compound, case, theory, remark, result
otherwise H-saturated Si(001)-2×1 with in-plane strain ε∥ = −3.0%, "reaction Cl* + H* → HCl(g) (recombinative desorption) at the two atoms of one dimer (Si-Cl and Si-H), surface supercell of 2.22 nm²", r²SCAN+rVV10, the saddle may be that of another motion, Cl-H distance at the transition state (a bond that the reaction forms) 1.28 Å; Si-H distance at the transition state (a bond that the reaction breaks) 3.91 Å; Si-Cl distance at the transition state (a bond that the reaction breaks) 2.92 Å; lower bound on the transition state's imaginary frequency 134 cm-1
uncovered Cu(111) surface, "etch step HCl(g) → Cl (on 3 Cu) + H (on 3 Cu) (HCl breaking its H-Cl bond), cell area 0.88 nm²", r²SCAN+rVV10, -, Cl-H distance at the transition state (a bond that the reaction breaks) 1.57 Å; lower bound on the transition state's imaginary frequency 700 cm-1